DFT results

| crystal | symmetry | method | EFG Vzz (Sr) [×10²¹ V/m²] | asymmetry parameter of the electric field gradient at Sr | absolute value of the nuclear quadrupole coupling constant of strontium [MHz] | highest Sr NQR frequency [MHz] | EFG Vzz (Sb) [×10²¹ V/m²] | asymmetry parameter of the electric field gradient at Sb |
|---|---|---|---|---|---|---|---|---|
| Ge3 Rh4 Sb1 Sr2 | P-4m2, #115 | r²SCAN | 1.74 | 0.16 | 12.8 | 2.13 | -18.5 | 0.00 |